Simulation summary

## 3R-WS2, under biaxial strain of -2.25% in the (0001) plane
r2SCAN+D3(BJ) results
theoretical energy gap: 1.2 eV
experimental value: unstrained WS2 (3R, R3m): optical gap = 2.07 eV

## LiAlBiNbO6 (Pm)
WC results
remark: doubtful: it includes the strain energy of another functional's geometry
E_form: -2.4 eV per atom